Simulation summary

formula  space group  case  theory  remark  result  experiment
MgCdZnO3  P2_1/m  -  PBEsol  -  lowest q = 0 optical phonon frequency ν_opt (minus sign if imaginary) 92.53 1/cm  -
Lu3ScTi2Co6  Cm  -  PBEsol  -  net magnetization 0.16 Bohr magnetons per atom  -
LaCuAl2Ga  I4mm  -  HSE06  -  bulk modulus K 85 GPa  -
MoP2  C2/m  -  r2SCAN  -  density of states N(E) averaged over approximately EF ± 0.2 eV 0.224 states/eV per atom; direction-averaged Drude plasma frequency 2.652 eV; direction-averaged ρλ 31.20 10⁻¹⁶ Ω m²  -
Mn5Si  Cmmm  at 2 GPa  AM05  -  density of states N(E) averaged over approximately EF ± 0.2 eV 1.226 states/eV per atom; spin polarisation near the Fermi level 43.83 %; largest atomic spin magnetic moment 2.160 Bohr magnetons  -
Ca2PtAu  P4/mmm  -  HSE06  -  volume per atom 22.7 Å³/atom  -
Zr4Si2CN  P-3m1  -  HSE06  without LO-TO splitting  highest-frequency Γ mode without LO–TO splitting 581 1/cm  -
Cu2B2Te3S  C2  -  PET-OMat-S (machine-learned potential)  -  volume per atom 19.7 Å³/atom  -
Al2TeSe4  I4/m  -  PET-OMat-S (machine-learned potential)  -  bulk modulus K 17 GPa  -
Cu6SnWS8  F-43m  -  r2SCAN  -  hole effective mass (harmonic mean over directions) 0.498 m_e; max. Γ phonon freq. (computed cell) 438.9 1/cm  -
CrCl3  R-3c  on the lattice of MoCl3  rSCAN  -  largest atomic spin magnetic moment 2.839 Bohr magnetons  unstrained CrCl3 (vacancy-ordered CdCl2 type): ordered moment 3 μB (for Cr)
SnGe  C2/m  -  GFN1-xTB (tight binding)  -  lowest q = 0 optical phonon frequency ν_opt (minus sign if imaginary) 35.16 1/cm  -